DFT results

Calculations on Hf2Pt9Sb (P4/mmm) with r²SCAN yield a mean Bader charge on hafnium atoms of 2.01 e, a mean Bader charge on platinum atoms of -0.55 e and a mean Bader charge on antimony atoms of 0.90 e.

Calculations on C12H10Br3N3O2 (P-1) with r²SCAN+rVV10 yield a mean Bader charge on carbon atoms of 0.33 e, a mean Bader charge on hydrogen atoms of 0.33 e, a mean Bader charge on oxygen atoms of -1.22 e, a mean Bader charge on nitrogen atoms of -1.33 e and a mean Bader charge on bromine atoms of -0.25 e.

With r²SCAN+U, we obtain for Ba7Ca2Mn3Cr2O20 (C2/m) a mean Bader charge on barium atoms of 1.60 e, a mean Bader charge on calcium atoms of 1.55 e, a mean Bader charge on manganese atoms of 1.95 e, a mean Bader charge on chromium atoms of 2.07 e and a mean Bader charge on oxygen atoms of -1.22 e.

Calculations on ordered K1.5Na0.5USe3 (C2/m) with r²SCAN+rVV10 yield a mean Bader charge on potassium atoms of 0.80 e, a mean Bader charge on sodium atoms of 0.86 e, a mean Bader charge on uranium atoms of 1.98 e and a mean Bader charge on selenium atoms of -1.20 e.

Calculations on Ba2EuNbO6 (C2/c) with r²SCAN yield a mean Bader charge on barium atoms of 1.58 e, a mean Bader charge on europium atoms of 2.05 e, a mean Bader charge on niobium atoms of 2.86 e and a mean Bader charge on oxygen atoms of -1.35 e.

Calculations on Ag2Mg3I8 (C2/m) with r²SCAN+rVV10 yield a mean Bader charge on silver atoms of 0.31 e, a mean Bader charge on magnesium atoms of 1.68 e and a mean Bader charge on iodine atoms of -0.71 e.

With r²SCAN, we obtain for Nb5W5Mo2 (C2/m) a mean Bader charge on niobium atoms of 0.59 e, a mean Bader charge on tungsten atoms of -0.51 e and a mean Bader charge on molybdenum atoms of -0.21 e.

Calculations on LiTaO3 (lithium metatantalate) (P4mm) with r²SCAN yield a mean Bader charge on lithium atoms of 0.92 e, a mean Bader charge on tantalum atoms of 3.03 e and a mean Bader charge on oxygen atoms of -1.32 e.

Calculations on Sc5Zr5Bi6 (Amm2) with r²SCAN yield a mean Bader charge on scandium atoms of 1.33 e, a mean Bader charge on zirconium atoms of 0.85 e and a mean Bader charge on bismuth atoms of -1.81 e.

Calculations on ScHBrCl (P63mc) with r²SCAN+rVV10 yield a mean Bader charge on scandium atoms of 1.87 e, a mean Bader charge on hydrogen atoms of -0.58 e, a mean Bader charge on bromine atoms of -0.60 e and a mean Bader charge on chlorine atoms of -0.69 e.

Calculations on Mn3AsN (I4/mcm) with r²SCAN yield a mean Bader charge on manganese atoms of 1.01 e, a mean Bader charge on arsenic atoms of -1.31 e and a mean Bader charge on nitrogen atoms of -1.73 e.

With r²SCAN, we obtain for Fe6AlSi (P4/mmm) a mean Bader charge on iron atoms of -0.18 e, a mean Bader charge on aluminum atoms of 1.42 e and a mean Bader charge on silicon atoms of -0.35 e.